Computed values

Crystal, Method, Remark, Impurity–vacancy binding energy [eV], Frequency prefactor [THz]
Sb solute in Cu under −1.5 GPa at T = 370 °C, DFT (PBEsol), positive pressure is hydrostatic tension, 0.483, 3.22